Computed values

diffusion of the pair of substitutional Si and a vacancy on Al sites along the Σ11 (113)[1-10] symmetric tilt grain boundary in L12 Al3Sc by RPBE (remark: not checked against measurements) => defect segregation energy with respect to bulk Al3Sc (negative = bound) -0.12 eV